Calculated properties

1. (0001) Ni₃Hf surface [No. 166], 19.0 Å slab: PBEsol E_surf 2.41 J m⁻²
2. Pd [Fm-3m], (001) surface, 5.9 Å film: PBE E_surf 1.57 J m⁻²; vs observed: Pd (fcc, Fm-3m): mean surface energy 2.1 J/m²
3. W2GeSi3 [P4mm], (110) surface, 9.2 Å film: rev-vdW-DF2 (remark: doubtful: it includes the strain energy of another functional's geometry) E_surf 2.37 J m⁻²
4. (010) PdPtGeSi surface [No. 11], 5.4 Å slab: PBEsol E_surf 1.49 J m⁻²
5. Sc2O3 [P-3m1], (0001) surface, 16.6 Å film: PET-OMat-S+D3(BJ) (machine-learned potential) E_surf 0.83 J m⁻²
6. (001) scheelite NbLaO₄ surface, 5.9 Å slab: PBE E_surf 0.60 J m⁻²
7. (001) Ni surface, 15.8 Å slab: PBEsol (remark: doubtful: it includes the strain energy of another functional's geometry) E_surf 2.60 J m⁻²; vs observed: Ni (Fm-3m): mean surface energy 2.385 J/m² (high temperature, printed temperature unit doubtful)
8. (010) PdTiSi₂ surface [No. 26], 9.5 Å slab: r²SCAN E_surf 1.36 J m⁻²
9. AlPb [C2/m], (100) surface, 10.6 Å film: MACE-MPA-0 (machine-learned potential) E_surf 0.38 J m⁻²
10. (100) CoIrSi₂ surface [No. 4], 4.6 Å slab: vdW-DF (remark: doubtful: it includes the strain energy of another functional's geometry) E_surf 1.43 J m⁻²
11. CaCrO4 [I41/amd], (110) surface, 5.2 Å film: PET-OMat-S (machine-learned potential) E_surf 0.40 J m⁻²
12. (101̄0) Sn₂ZnNi surface [No. 164], 14.7 Å slab: LDA E_surf 1.04 J m⁻²
13. (001) Sn₄Ni₃ surface [No. 12], 15.0 Å slab: PBEsol E_surf 1.08 J m⁻²
14. (010) FeCrTe₂ surface [No. 44], 11.4 Å slab: LDA (remark: doubtful: it includes the strain energy of another functional's geometry) E_surf 1.08 J m⁻²
15. rock-salt MnO [Fm-3m], (001) surface, 13.3 Å film: PBEsol (remark: not the ground state; doubtful: it includes the strain energy of another functional's geometry) E_surf 0.80 J m⁻²
16. (110) K₂Se₃ surface [No. 36], 12.0 Å slab: WC (remark: doubtful: it includes the strain energy of another functional's geometry) E_surf 0.21 J m⁻²
17. (112̄0) MoWN surface [No. 160], 7.2 Å slab: MACE-MPA-0 (machine-learned potential) E_surf 2.26 J m⁻²
18. Zr3CN2 [Immm], (001) surface, 9.9 Å film: PBEsol (remark: doubtful: it includes the strain energy of another functional's geometry) E_surf 2.65 J m⁻²
19. AlSb [F-43m], (110) surface, 13.2 Å film: PW91 (remark: doubtful: it includes the strain energy of another functional's geometry) E_surf 0.60 J m⁻²
20. Fe3Sn [Fm-3m], (110) surface, 8.4 Å film: r²SCAN (remark: doubtful: it includes the strain energy of another functional's geometry) E_surf 1.27 J m⁻²
21. (112̄0) GeSi₃C₃Sn surface [No. 156], 8.3 Å slab: revPBE (remark: doubtful: it includes the strain energy of another functional's geometry) E_surf 0.60 J m⁻²
22. (101) L10 FeNi surface [No. 123], 10.1 Å slab: r²SCAN (remark: doubtful: it includes the strain energy of another functional's geometry) E_surf 2.36 J m⁻²
23. (010) SnGe₂N₄ surface [No. 11], 8.1 Å slab: PBEsol (remark: doubtful: it includes the strain energy of another functional's geometry) E_surf 1.81 J m⁻²
24. (111) Ag₃Hg surface [No. 221], 4.7 Å slab: PBE (remark: doubtful: it includes the strain energy of another functional's geometry) E_surf 0.42 J m⁻²
25. (100) rutile CrO₂ surface [No. 136], 11.1 Å slab: vdW-DF-cx (remark: doubtful: it includes the strain energy of another functional's geometry) E_surf 1.47 J m⁻²
26. (101̄0) ZrTa₂N₃ surface [No. 189], 4.6 Å slab: PBE E_surf 2.94 J m⁻²
27. SnSe2 [I-42d], (110) surface, 8.2 Å film: r2SCAN+rVV10 (remark: doubtful: it includes the strain energy of another functional's geometry) E_surf 0.64 J m⁻²
28. (0001) C40 NbSi₂ surface [No. 180], 10.9 Å slab: rSCAN (remark: doubtful: it includes the strain energy of another functional's geometry) E_surf 2.37 J m⁻²
29. In2PAs [P3m1], (11-20) surface, 6.3 Å film: revPBE (remark: doubtful: it includes the strain energy of another functional's geometry) E_surf 0.41 J m⁻²
30. (110) TiTa₃ surface [No. 225], 7.0 Å slab: PET-OMAD-S (machine-learned potential) E_surf 2.31 J m⁻²
31. AuAg3 [R-3m], (11-20) surface, 7.4 Å film: PET-OMat-S (machine-learned potential) E_surf 0.86 J m⁻²
32. (110) Heusler AlAu₂Mn surface, 8.9 Å slab: PBE (remark: doubtful: it includes the strain energy of another functional's geometry) E_surf 1.12 J m⁻²